* MoCl$_2$* → MoCl* + Cl* on Mo(110) precovered with 5.3 C/nm², 1.12 nm² cell: harmonic transition-state theory on RPBE//rev-vdW-DF2 (remark: the surface itself rearranges; the layer has a lower arrangement that the search missed; the layer rearranges into a higher form than its reference, and a lower one may exist) lg(k$_{fwd}$/s⁻¹) at 200 °C 12.1, lg(k$_{fwd}$/s⁻¹) at 300 °C 12.2, lg(k$_{fwd}$/s⁻¹) at 400 °C 12.2
* reaction Rh(cod)* → Rh* + cod* on Rh(211), cod: 1,5-cyclooctadiene: harmonic transition-state theory on rev-vdW-DF2 (remark: this method missed its lab check on barriers; DFT didn't follow the whole path) lg(k$_{fwd}$/s⁻¹) at 200 °C -1.9, lg(k$_{fwd}$/s⁻¹) at 300 °C 0.5, lg(k$_{fwd}$/s⁻¹) at 400 °C 2.3, log10(k$_{rev}$/s⁻¹) at 300 °C, per site at unit coverages 2.5
* CH$_3$C(CH$_2$)NC(ads) → CH$_3$C(CH$_2$)N(ads) + C(ads) on mixed-terminated (Ni/Si) NiSi(111): harmonic transition-state theory on r²SCAN+rVV10//rev-vdW-DF2 (remark: the same calculation in rev-vdW-DF2 missed its lab check on barriers; the surface itself rearranges; the barrier may be far too high, as the path may not begin at the reactant's lowest pose) lg(k$_{fwd}$/s⁻¹) at 200 °C -1.8, lg(k$_{fwd}$/s⁻¹) at 300 °C 1.0, lg(k$_{fwd}$/s⁻¹) at 400 °C 3.0, log10(k$_{rev}$/s⁻¹) at 300 °C, per site at unit coverages -3.4
* reaction Ir(cod)(Cp)* + O* → Ir(cyclo[CCH2CH2CHCHCH2CH2CH])(Cp)* + OH* on Ir(111), cod: 1,5-cyclooctadiene: harmonic transition-state theory on r²SCAN+rVV10//rev-vdW-DF2 (remark: the same calculation in rev-vdW-DF2 missed its lab check on barriers; a lower path, on which other bonds change too, may exist) log10 k$_{fwd}$ (s⁻¹ per site, unit coverages) at 200 °C 6.3, log10 k$_{fwd}$ (s⁻¹ per site, unit coverages) at 300 °C 7.5, log10 k$_{fwd}$ (s⁻¹ per site, unit coverages) at 400 °C 8.4, log10(k$_{rev}$/s⁻¹) at 300 °C, per site at unit coverages -14.7
* decomposition of SiClF$_2$* into SiClF* and F* over the Mo/Si-terminated (110) facet of MoSi$_2$ in its tetragonal phase: harmonic transition-state theory on optB88-vdW//rev-vdW-DF2 (remark: the same calculation in rev-vdW-DF2 missed its lab check on barriers) lg(k$_{fwd}$/s⁻¹) at 200 °C 3.9, lg(k$_{fwd}$/s⁻¹) at 300 °C 5.5, lg(k$_{fwd}$/s⁻¹) at 400 °C 6.6, log10(k$_{rev}$/s⁻¹) at 300 °C, per site at unit coverages 11.5
* elementary step CH$_3$C(O)C(CH)CH$_2$* + * → CH$_2$C(CH)C(CH$_2$)O* + H* on Ru(10-11): harmonic transition-state theory on r²SCAN+rVV10//rev-vdW-DF2 (remark: the same calculation in rev-vdW-DF2 missed its lab check on barriers) lg(k$_{fwd}$/s⁻¹) at 200 °C 8.4, lg(k$_{fwd}$/s⁻¹) at 300 °C 9.2, lg(k$_{fwd}$/s⁻¹) at 400 °C 9.7, log10(k$_{rev}$/s⁻¹) at 300 °C, per site at unit coverages 5.1
* the reaction C2H5* → CH3CH* + H* on Ru/Si-terminated CsCl-type RuSi(110): harmonic transition-state theory on optB88-vdW//rev-vdW-DF2 (remark: the same calculation in rev-vdW-DF2 missed its lab check on barriers) lg(k$_{fwd}$/s⁻¹) at 200 °C 3.7, lg(k$_{fwd}$/s⁻¹) at 300 °C 5.2, lg(k$_{fwd}$/s⁻¹) at 400 °C 6.2, log10(k$_{rev}$/s⁻¹) at 300 °C, per site at unit coverages 9.6